Q: What does OFR2 give for the neutral Vac(Ta) defect in Al4TaSc [F-43m, cubic] (24-atom supercell, elemental reference states)?
A: The defect formation enthalpy ΔHf is 1.64 eV.

Q: What does PBEsol give for the (010) facet of Al2Cu2Ni [Cm, monoclinic] (5.3 Å thick)?
A: The γ_surf is 1.93 J/m^2.